Computed values

formula & space group & case & theory & remark & substitution energy [eV] \\
\hline
antiperovskite Ni3ZnN & - & O incorporated on the N sublattice (ON), 1 in 8 & LDA & doubtful: it includes the strain energy of another functional's geometry & -0.2 \\
wolframite-type ScTaO4 & P2/c & Mn incorporated on the Ta sublattice (MnTa), 1 in 8 & r2SCAN & - & 6.5 \\
AgHg2GaS4 & I-42m & Cu incorporated on the Ag sublattice (CuAg), 1 in 4 & LDA & doubtful: it includes the strain energy of another functional's geometry & -0.3 \\
ferroelectric LiNbO3 & R3c & Ge substituting for Nb, 1 in 8 & SOGGA & doubtful: it includes the strain energy of another functional's geometry & 6.1 \\
TaWS2Se2 & - & As incorporated on the Se sublattice (AsSe) (next to 1 Ta and 2 W) in a sheet, 1 in 12 & PET-OMAD-S (machine-learned potential) & - & 1.4 \\
NaAuGe & Imm2 & Pd incorporated on the Au sublattice (PdAu), 1 in 8 & r2SCAN & - & 0.1 \\
D03 Fe3Al & - & Cr incorporated on the Fe sublattice (CrFe) (next to 8 Fe), 1 in 24 & PBEsol & doubtful & 0.2 \\
zinc-blende CdS & F-43m & Cr substituting for Cd, 1 in 16 & LDA & doubtful: it includes the strain energy of another functional's geometry & 1.5 \\
Ag2Zn3Al2 & C2/m & Cd substituting for Al, 1 in 8 & mBEEF & doubtful: it includes the strain energy of another functional's geometry & 0.2 \\
wurtz-kesterite Li2CoSnS4 & - & Bi incorporated on the Co sublattice (BiCo), 1 in 4 & HSE06 & - & 3.1 \\
HfSnPt2Se8 & P2/m & Rh incorporated on the Pt sublattice (RhPt) (site 2 of 2), 1 in 4 & LDA & doubtful: it includes the strain energy of another functional's geometry & -0.1 \\
rhombohedral KNbO3 & - & Pb incorporated on the K sublattice (PbK), 1 in 7 & HSE06 & doubtful: it includes the strain energy of another functional's geometry & 2.7 \\
Ga3Al4N7 & C2/m & Ge incorporated on the Al sublattice (GeAl) (site 2 of 2), 1 in 16 & HSE06 & doubtful: it includes the strain energy of another functional's geometry & 5.5 \\
ordered Sn0.5Ge0.5Se & P3m1 & Li incorporated on the Ge sublattice (LiGe) (site 2 of 3), 1 in 9 & MACE-MPA-0 (machine-learned potential) & - & -1.8 \\
LuCuPbSe3 & Cmcm & Cd incorporated on the Lu sublattice (CdLu), 1 in 6 & HSE06 & doubtful: it includes the strain energy of another functional's geometry & 4.8 \\
W2RuNi & P4/mmm & Ir incorporated on the Ru sublattice (IrRu), 1 in 8 & r2SCAN+SOC & - & -0.6 \\
chalcopyrite CuGaS2 & I-42d & Te incorporated on the Cu sublattice (TeCu), 1 in 8 & r2SCAN+rVV10 & doubtful: it includes the strain energy of another functional's geometry & 3.4 \\
α-Cu2As2O7 & - & Cl incorporated on the O sublattice (ClO) (site 1 of 4), 1 in 28 & PBEsol & not the ground state & 1.9 \\
Hf4Co7Ge6 & Im-3m & Nb incorporated on the Hf sublattice (NbHf), 1 in 8 & r2SCAN & doubtful: the cells may be in different spin or electronic states, so their differences needn't come from the stated change & 1.2 \\
TaMoFe4 & F-43m & Re substituting for Mo, 1 in 4 & PBEsol & - & -0.1 \\
orthorhombic perovskite ZnGeO3 & - & Mo incorporated on the Ge sublattice (MoGe), 1 in 8 & r2SCAN & - & -0.2 \\
MoAl4 & P1 & Cd incorporated on the Al sublattice (CdAl) (site 2 of 7), 1 in 24 & optB88-vdW & doubtful: it includes the strain energy of another functional's geometry & 1.6 \\
Ba2Ga3Si & P-6m2 & Al incorporated on the Si sublattice (AlSi), 1 in 4 & PBEsol & - & 0.3 \\
HfZrTiN3 & P-6m2 & C incorporated on the N sublattice (CN) (next to 3 Hf, 2 N and 3 Ti), 1 in 24 & HSE06 & doubtful: it includes the strain energy of another functional's geometry & 1.7 \\